DFT results

a layer of F adatoms on Si-terminated IrSi (011) (axes b < a < c) (1.57 nm² cell) was studied in optB88-vdW//rev-vdW-DF2 (remark: not checked against measurements; the surface itself rearranges; at best metastable in rev-vdW-DF2; may be far too high, as forms that rebuild the surface were set aside), where its mean formation energy per adsorbate (12.7 per nm², against F2(g)) equals -3.54 eV.
the gas-phase dissociative ionization e⁻ + Zr(OMe)3(SMe) → Zr(OMe)3 + SMe⁺ + 2 e⁻ was studied in PBE0-D3(BJ)//ωB97X-D3(BJ) (remark: not checked against measurements), where its thermochemical threshold energy at 0 K equals 12.68 eV.